formula; symmetry; method; remark; formation energy from the elements [eV/atom]
triclinic Ag2HgGeSe2Te2; P1, no. 1; LDA; doubtful: it includes the strain energy of another functional's geometry; 0.02